First-principles data

* NaGa(SO4)2 [C2/m]: r2SCAN computed direct band gap 5.54 eV
* Ga2TeSe2 [I41md]: r²SCAN+rVV10 net magnetic moment μ 0.00 μB per atom
* elpasolite cesium sodium scandium chloride, start: r²SCAN: GW (G₀W₀@r²SCAN) computed energy band gap 7.42 eV
* monoclinic barium lead sulfide BaPb₂S₃ [C2/m, monoclinic]: G0W0 with spin-orbit coupling computed energy band gap 1.67 eV
* kesterite-type CZGSe: a calculation of effective masses (r²SCAN on HSE06's structure, without spin-orbit coupling) mean hole effective mass mh* 0.67 m_0, electron effective mass for density of states calculations 0.08 m_0, lightest principal electron mass 0.08 m_0, maximum directional electron effective mass 0.09 m_0, CB to CB+1 separation ΔE at the CBM k-point 1.64 eV, density of states effective mass of holes mdh 0.88 m_0
* tetragonal Rb₃BP₂ [P4₂/mnm, tetragonal]: r²SCAN+rVV10 heat of formation -0.42 eV/atom
* trigonal Y₂MgCBr₄ [P3̄m1, trigonal]: rev-vdW-DF2 net magnetic moment μ 0.00 μB per atom
* BaAlGe [P63/mmc]: rev-vdW-DF2 net magnetic moment μ 0.00 μB per atom
* Cs2PoSe3 [Cm]: HSE06 computed energy band gap 2.39 eV
* trigonal Be₂Os(CN)₆ [P3̄m1, trigonal]: r²SCAN+rVV10 (remark: without LO-TO splitting) highest Γ-point phonon frequency 2262 1/cm
* defect chalcopyrite CdAl₂Te₄: r²SCAN+rVV10 net magnetic moment μ 0.00 μB per atom
* Ag2MgGeS4 [I-4]: r²SCAN with independent particles and r²SCAN's gap, where absorption reaches 1 per μm absorption onset (α = 1 μm⁻¹) 1.86 eV